GGA-PBEsol gives graţianite (MnBi2S4) (FM spin arrangement) a formation energy from the elements of -0.4 eV per atom.
TM predicts that WSn2Se6 (P-6m2, no. 187) (remark: doubtful: it includes the strain energy of another functional's geometry) has a formation energy from the elements of -0.2 eV per atom.